DFT results

We ran r²SCANh on LiNb6O12 in C2/c and found that its mass per unit volume is 5.88 g/cm³ and its decomposition energy (negative if stable) is 72 meV/atom.

When BaGeSiO5 in #19 (carriers: electrons) is calculated with HSE, the me* (HSE06, lightest direction) is 0.51 m_0, the maximum eigenvalue of the electron effective mass tensor at the HSE06 level is 0.53 m_0, the assured conduction-band density of states effective mass at the HSE06 level is 0.51 m_0, the HSE06 Fermi surface complexity factor for electrons is 1, the assured HSE06 conduction-band complexity factor is 1 and the smallest HSE06 direct gap between the first and second conduction bands near the band edge is 0.60 eV.

When InPO4 in #62 (carriers: electrons) is calculated with HSE, the me* (HSE06, lightest direction) is 0.41 m_0, the maximum eigenvalue of the electron effective mass tensor at the HSE06 level is 0.54 m_0, the assured conduction-band density of states effective mass at the HSE06 level is 0.46 m_0, the HSE06 Fermi surface complexity factor for electrons is 1, the assured HSE06 conduction-band complexity factor is 1 and the smallest HSE06 direct gap between the first and second conduction bands near the band edge is 1.38 eV.

We ran r²SCAN+U+rVV10 on the (010) surface plane of Ca2Mo3O8 in #2 and found that its ionization potential is 4.81 eV.

When Sc2MgN in #166 is calculated with r²SCAN, the volume is 17.7 A^3/atom.

When Pd6B in #5 is calculated with r²SCAN, the E_f is -0.17 eV/atom.

When the (0001) surface plane of Ir2Si3Se3 in #148 is calculated with r²SCAN+rVV10, the ionization potential is 5.58 eV.

When Pt2ZnAl in #139 is calculated with r²SCAN, the mass per unit volume is 14.11 g/cm³, the decomposition energy (negative if stable) is 27 meV/atom, the atomization energy per atom is 4.94 eV/atom and the DOS at the Fermi level is 0.20 per eV per atom.

When Ni8CrGe7Te8O48 in #5 is calculated with r²SCAN+U, the mass per unit volume is 6.14 g/cm³ and the decomposition energy (negative if stable) is 26 meV/atom.

We ran r²SCAN on Sc3Ni in #62 and found that its bulk modulus B0 is 69 GPa.

When Ga16BiAs15 in P-4m2 is calculated with r²SCANh, the volume is 23.1 A^3/atom.

We ran an optimally tuned hybrid with spin-orbit coupling on Bi2SiO5 in Cmc21 and found that its calculated band gap is 4.39 eV.